DFT results

formula & case & theory & remark & result \\
\hline
interstitial H in amorphous In-Zn oxide (In:Zn = 5:1) & mean over sites & DFT-HSE06 & a learned potential made the glass; not checked against measurements & lowest single-hop oxygen-to-oxygen proton migration barrier, charge +1 0.68 eV \\
interstitial H in amorphous InGaZnO4 & mean over 12 sites with 1 Ga + 1 Zn around the site & DFT-HSE06 & a learned potential made the glass; not checked against measurements; in r2SCAN it would probably ionise first at some sites & lowest elementary-step migration energy of metal-bound H to another metal, charge -1 0.80 eV \\
interstitial H in amorphous In-Ga-Zn-O with an In:Ga:Zn atomic ratio of 1:3:6 & site-averaged & DD-PBE0 & a learned potential made the glass; not checked against measurements; in r2SCAN it would probably ionise first at some sites & lowest elementary-step migration energy of metal-bound H to another metal, charge -1 0.79 eV \\
interstitial H in amorphous In-Ga-Zn oxide (In:Ga:Zn = 2:2:1) & mean over 6 sites with 2 In around the site & DFT-HSE06 & a learned potential made the glass; not checked against measurements; in r2SCAN it would probably ionise first at some sites & lowest elementary-step migration energy of metal-bound H to another metal, charge -1 0.70 eV \\
interstitial H in amorphous In-Ga-Zn oxide (In:Ga:Zn = 1:1:2) & mean over sites & HISS & a learned potential made the glass; not checked against measurements; only 11 of 32 sites gave a value; in r2SCAN it would probably ionise first at some sites; a larger cell would probably lower r2SCAN's barrier at most sites & minimum barrier for a single hop converting M–H to hydroxyl, q = -1 1.48 eV \\
interstitial H in amorphous In-Ga-Zn-O with an In:Ga:Zn atomic ratio of 2:3:1 & mean over 3 sites with 2 Ga around the hydroxyl's O & DFT-HSE06 & a learned potential made the glass; not checked against measurements & lowest single-hop oxygen-to-oxygen proton migration barrier, charge +1 0.55 eV \\
an O vacancy holding one H in amorphous In-Ga-Zn oxide (In:Ga:Zn = 4:2:3) & mean over sites & DD-PBE0 & a learned potential made the glass; not checked against measurements; in r2SCAN it would probably ionise first at some sites & minimum barrier for a single hop converting M–H to hydroxyl, q = +1 1.24 eV; lowest elementary-step migration energy of metal-bound H to another metal, charge +1 1.78 eV \\
hydrogen interstitial in a-Ga2O3 & site-averaged & HSE06 (relaxed in HSE06) & a learned potential made the glass; not checked against measurements; in r2SCAN it would probably ionise first at some sites & lowest elementary-step migration energy of metal-bound H to another metal, charge -1 0.90 eV \\